Simulation summary

- Fe5GaCd2 [P4/mmm], on the lattice of Fe5GaAl2: DFT-PBEsol density of states within about 0.4 eV of the Fermi level 0.852 states/eV per atom, spin polarisation near the Fermi level -37.51 %, largest spin moment on one atom 2.433 μB
- Cr3GaC2 [P6_3/mmc]: DFT-r2SCAN density of states within about 0.4 eV of the Fermi level 0.624 states/eV per atom, spin polarisation near the Fermi level 45.66 %, largest spin moment on one atom 1.934 μB
- BaNbP2O8 [P-3m1]: DFT-r2SCAN (remark: doubtful: a missing or small moment may come from starting with too little spin, or none) density of states within about 0.4 eV of the Fermi level 0.383 states/eV per atom
- TaAg6Al5 [Cmmm]: rev-vdW-DF2 density of states within about 0.4 eV of the Fermi level 0.392 states/eV per atom
- C18H12CuS12 [P-1], +1.5% biaxial strain in the (010) plane, other dimensions held: r²SCAN+D3(BJ) density of states within about 0.4 eV of the Fermi level 0.141 states/eV per atom, energy relative to the unstrained cell 1.115 meV/atom, mean in-plane stress, positive in tension 0.837 GPa
- In6O3N2 [C2/m]: DFT-HSE06 density of states within about 0.4 eV of the Fermi level 0.176 states/eV per atom
- Al7PN2Sb4 [R3m]: r²SCAN+D4 density of states within about 0.4 eV of the Fermi level 0.104 states/eV per atom
- Si2CGe [Cmm2], +3% uniaxial strain along [001]: rSCAN density of states within about 0.4 eV of the Fermi level 0.048 states/eV per atom
- V2TaIr9 [P4/mmm]: HSEsol density of states within about 0.4 eV of the Fermi level 0.322 states/eV per atom
- Ag4In3Sn3 [P2/c], on the lattice of Ni4In3Sn3: N12 density of states within about 0.4 eV of the Fermi level 0.299 states/eV per atom
- VTaS4 [P2/c]: r²SCAN+SOC density of states within about 0.4 eV of the Fermi level 0.621 states/eV per atom
- HfNbMo2S8 [P-6m2]: DFT (LDA) density of states within about 0.4 eV of the Fermi level 0.292 states/eV per atom
- Ga2AlN2P [P63mc], -4.5% uniaxial strain along [1-100]: rev-vdW-DF2 density of states within about 0.4 eV of the Fermi level 0.072 states/eV per atom, energy relative to the unstrained cell 14.77 meV/atom, uniaxial stress, positive in tension -7.841 GPa
- Ni12Ag3Sn [P4/mmm]: DFT-r2SCAN density of states within about 0.4 eV of the Fermi level 1.032 states/eV per atom, spin polarisation near the Fermi level -61.99 %, largest spin moment on one atom 0.637 μB
- V2Pt3S4Se6 [P3m1], +0.75% biaxial strain in the (0001) plane: rev-vdW-DF2 density of states within about 0.4 eV of the Fermi level 0.496 states/eV per atom, spin polarisation near the Fermi level 65.95 %, largest spin moment on one atom 1.361 μB, energy relative to the unstrained cell 0.913 meV/atom, mean in-plane stress, positive in tension 0.889 GPa
- Pb3Ag2Zn2P4 [P-3m1]: DFT-PBEsol density of states within about 0.4 eV of the Fermi level 0.179 states/eV per atom
- Au3InSb2 [Cmcm], +2% uniaxial strain along [100], other dimensions held: DFT-PBEsol density of states within about 0.4 eV of the Fermi level 0.372 states/eV per atom, energy relative to the unstrained cell 3.026 meV/atom, uniaxial stress, positive in tension 2.150 GPa
- CoAlGe [Pnma]: DFT-r2SCAN density of states within about 0.4 eV of the Fermi level 0.494 states/eV per atom
- Hf11Ru [Immm], -3.6% biaxial strain in the (010) plane: vdW-DF-C09 density of states within about 0.4 eV of the Fermi level 1.088 states/eV per atom
- FeCoMn [Pnma], +2% uniaxial strain along [010]: DFT-PBEsol density of states within about 0.4 eV of the Fermi level 1.279 states/eV per atom, energy relative to the unstrained cell 6.792 meV/atom, uniaxial stress, positive in tension 10.62 GPa
- Al5S6 [C2/m]: OFR2 density of states within about 0.4 eV of the Fermi level 0.239 states/eV per atom
- NbSn2 [Fddd], at 4 GPa: DFT-r2SCAN density of states within about 0.4 eV of the Fermi level 0.480 states/eV per atom
- SrMn2N3 [Cmcm], on the lattice of BaMn2N3: TM density of states within about 0.4 eV of the Fermi level 0.576 states/eV per atom
- Fe9Al2Pt [P-3m1]: DFT-PBEsol density of states within about 0.4 eV of the Fermi level 1.027 states/eV per atom, spin polarisation near the Fermi level -10.30 %, shear modulus (Hill average) 55.76 GPa, Young's modulus (Hill average) 149.9 GPa, elastic constant C11 305.2 GPa, elastic constant C12 108.8 GPa